Formula; Case; Method; Remark; Result
ring scission of cyclo[CCCHCHCH]* giving the open chain CCHCHCHC* on Al-terminated Al3Ti(110); -; r2SCAN+rVV10//rev-vdW-DF2; the same calculation in rev-vdW-DF2 missed its lab check; barrier height from the adsorbed reactant to the transition state 0.64 eV
reaction CHC* → CH* + C* on Co/Si-terminated CoSi(100) precovered with 12.8 Si per nm²; 1.17 nm² cell; rev-vdW-DF2; "this method missed its lab check on clean surfaces' barriers; the barrier may be too high, as the path starts above the reactants' lowest state"; "barrier height from the adsorbed reactant to the transition state 1.35 eV; change in transition-state energy from the clean surface, with both energies relative to the gas -0.15 eV"
BF2* dissociation to BF* + F* at the (111) surface of rhodium; -; rev-vdW-DF2; this method missed its lab check; barrier height from the adsorbed reactant to the transition state 0.91 eV
the reaction SiH2I2* → SiHI2* + H* on Si-terminated PtSi(011) (axes b < a < c); -; optB88-vdW//rev-vdW-DF2; "the same calculation in rev-vdW-DF2 missed its lab check; the barrier may be too low, as DFT didn't follow the whole path"; "barrier height from the adsorbed reactant to the transition state 0.46 eV; transition-state energy relative to the gas-phase reactant -0.21 eV"
transfer of one nitrogen atom from adsorbed MoNCl to the Mo/N-terminated β-Mo2N(001) surface to leave adsorbed MoCl; -; optB88-vdW//rev-vdW-DF2; "the same calculation in rev-vdW-DF2 missed its lab check; the surface itself rearranges"; barrier height from the adsorbed reactant to the transition state 0.87 eV
elementary step CCHC(C)CHC* + * → CCHCCHC* + C* on Ru(10-11); -; r2SCAN+rVV10//rev-vdW-DF2; the same calculation in rev-vdW-DF2 missed its lab check; barrier height from the adsorbed reactant to the transition state 1.77 eV
surface reaction CHCHCCCHCHC_ads → CCHCHC_ads + CHCHC_ads over Ir(211); -; rev-vdW-DF2; this method missed its lab check; barrier height from the adsorbed reactant to the transition state 1.21 eV
CH3N* → CH3* + N* on Al/Ir-terminated IrAl(110); -; optB88-vdW//rev-vdW-DF2; the same calculation in rev-vdW-DF2 missed its lab check; barrier height from the adsorbed reactant to the transition state 1.92 eV
HCN* → CN* + H* on Si/Ti-terminated Ti5Si3(0001); -; rev-vdW-DF2; "this method missed its lab check; the program warned about an electronic state"; "barrier height from the adsorbed reactant to the transition state 1.80 eV; transition-state energy relative to the gas-phase reactant -2.40 eV"
CH3NCH2* → CH3NCH* + H* on Al/Rh-terminated RhAl(110); -; optB88-vdW//rev-vdW-DF2; the same calculation in rev-vdW-DF2 missed its lab check; "barrier height from the adsorbed reactant to the transition state 0.36 eV; transition-state energy relative to the gas-phase reactant -0.96 eV"
CH3CHCHC* → CH2CHCHC* + H* on Al/Ni-terminated NiAl(110); -; optB88-vdW//rev-vdW-DF2; the same calculation in rev-vdW-DF2 missed its lab check; barrier height from the adsorbed reactant to the transition state 0.90 eV
reaction Ru(Me-amd)2(CO)2* → Ru(CH3NC(CH3)NCH2)(Me-amd)(CO)2* + H* on Al-terminated RuAl(100); Me-amd: N,N'-dimethylacetamidinate; optB88-vdW//rev-vdW-DF2; the same calculation in rev-vdW-DF2 missed its lab check; "barrier height from the adsorbed reactant to the transition state 1.70 eV; transition-state energy relative to the gas-phase reactant -0.73 eV"
the reaction CCHCHCHCCHC* → CCHCHCHC* + CHC* on Ni(111); -; rev-vdW-DF2; this method missed its lab check; barrier height from the adsorbed reactant to the transition state 0.89 eV
cyclo[C(CH2CH3)CH2CH2CH2CH2]* → cyclo[C(CH2CH3)CH2CH2CH2CH]* + H* on Ni-terminated δ-Ni2Si(100) (axes b < a < c); -; optB88-vdW//rev-vdW-DF2; the same calculation in rev-vdW-DF2 missed its lab check; barrier height from the adsorbed reactant to the transition state 0.05 eV
reaction Mo(N(CH3)2)4* → Mo(CH3NCH2)(N(CH3)2)3* + H* on Mo(110) precovered with 11.4 H per nm²; 1.75 nm² cell; RPBE//rev-vdW-DF2; the reactant is unbound in this method, so this means little; barrier height from the adsorbed reactant to the transition state 0.88 eV
CH3NH2* dissociation to CH3NH* + H* over the hexagonal MoSi2(10-11) surface with Si termination; -; optB88-vdW//rev-vdW-DF2; the same calculation in rev-vdW-DF2 missed its lab check; "barrier height from the adsorbed reactant to the transition state 0.92 eV; transition-state energy relative to the gas-phase reactant -0.34 eV"